Calculated properties

[SCAN] CdCuGaO3 (P3m1, trigonal), on the lattice of CuCdInO3: electronic density of states near the Fermi level (within about 0.2 eV) = 0.272 states/eV per atom
[PET-OMat-S (machine-learned potential)] ReTaW2 (F-43m, cubic): longitudinal sound speed in the polycrystalline material = 4.985 km/s, speed of sound (shear waves, polycrystal) = 2.699 km/s, Debye temperature from elastic constants = 353.8 K
[GW (G0W0 from PBE)] tetragonal perovskite BaO3Ti: calculated direct band gap = 3.872 eV; vs experiment: smallest direct gap = 3.05 eV (298 K, optical absorption)
[DFT-PBEsol] FOTi (R-3m, rhombohedral), -0.5% biaxial strain in the (0001) plane: volume per atom = 9.9 Å^3/atom
[DFT-PBE] HfO8TiZr2 (P-42m, tetragonal): a-axis length = 5.101 angstrom, unit-cell parameter c = 5.089 angstrom, ρ_calc = 6.732 g/cm3, mean distance to the closest neighbouring atom = 2.005 angstrom, minimum distance from O to its nearest neighbors = 1.870 angstrom, longest O bond length in the first coordination shell = 2.117 angstrom
[DFT (LDA)] ordered Mg0.4Hg0.6Te (Imm2, orthorhombic), +2.25% shear strain between [100] and [010] (remark: doubtful: the gap is so narrow that the bands may be inverted): CBM effective mass = 0.03 m0
[mBJ] Cu2CoSnS4 (Fmm2), +1% uniaxial strain along [001]: net spin moment = 0.00 μ_B/atom
[PBE+D3(BJ)] S2Se2TaW (P3m1, trigonal), +1.5% biaxial strain in the (0001) plane, other dimensions held: electronic density of states near the Fermi level (within about 0.4 eV) = 0.341 states/eV per atom, E_strain = 6.376 meV per atom, ⟨σ_∥⟩ (tension positive) = 3.579 GPa